As substituting for S (site 1 of 4) in Zr2TiVS8 [P-3m1, No. 164] (1 out of 24) was studied in r2SCAN+D3(BJ) (remark: doubtful: the moment doesn't fit the electron count, so bands are partly filled on this k-mesh), where its calculated occupied-unoccupied gap equals 0.000 eV.
S substituting for Te (site 2 of 5) in Pb8Sn2Se5Te5 [P1, No. 1] (1 out of 10) was studied in r2SCAN (remark: doubtful: it includes the strain energy of another functional's geometry), where its substitution energy equals -0.10 eV.
MgSc4ZnO8 [R3m, No. 160] was studied in DD-r2SCANH, where its calculated largest energy gap near the Fermi level equals 6.941 eV and its calculated occupied-unoccupied gap equals 6.941 eV.
Within B3LYP, thortveitite-type cadmium pyrovanadate is found to have a calculated energy band gap of 4.15 eV.